Calculated properties

Task: estimate the DFT (r2SCAN) result for a (001)-oriented surface of CrPd5As (P4/mmm) (terminated by As over 2 Pd).
Answer: work function Φ 4.8 eV

Q: What does DFT (r2SCAN) give for the (101) surface of Ti2Fe2RhIrAl2 (P-4m2) (ending in 2 Fe over 2 Al)?
A: The work function Φ is 4.1 eV.

Task: estimate the DFT (r2SCAN) result for a (100)-oriented surface of V2Rh3Ir3 (Amm2) (terminated by VRh2Ir over VRhIr2).
Answer: work function Φ 5.1 eV

Q: What does DFT (r2SCAN) give for a (101)-oriented surface of Mg2Ga5 (I4/mmm) (terminated by Ga over 2 Ga)?
A: The work function Φ is 4.3 eV.

Task: estimate the DFT (r2SCAN) result for a (110)-oriented surface of antiperovskite Yb3SnO (Pm-3m) (terminated by a half-occupied layer of Yb over YbSnO).
Answer: work function Φ 3.2 eV

Q: What does DFT (r2SCAN) give for a (101)-oriented surface of orthorhombic Y3Ge5 (terminated by a half-occupied layer of Ge over 2 Ge)?
A: The work function Φ is 3.9 eV.

Q: What does DFT (r2SCAN) give for the (110) surface of MoPt2 (Immm) (ending in MoPt2 over MoPt2)?
A: The work function Φ is 5.2 eV.

Q: What does DFT (r2SCAN) give for a (100)-oriented surface of SrMgSi2 (Pnma) (terminated by Sr (out of SrMg) over Si)?
A: The work function Φ is 3.0 eV.

Q: What does DFT (r2SCAN) give for a (100)-oriented surface of MgVRhIr (P4mm) (terminated by MgV over RhIr)?
A: The work function Φ is 3.2 eV.

Task: estimate the DFT (r2SCAN) result for a (100)-oriented surface of CoAl3 (Pnma) (terminated by Al over Co).
Answer: work function Φ 4.3 eV

Task: estimate the DFT (r2SCAN) result for a (110)-oriented surface of Hf2AlSi2 (Immm) (terminated by Al over Si).
Answer: work function Φ 4.3 eV

Task: estimate the DFT (r2SCAN) result for a (10-11)-oriented surface of MnFe3 (P6_3/mmc) (terminated by MnFe over MnFe).
Answer: work function Φ 3.9 eV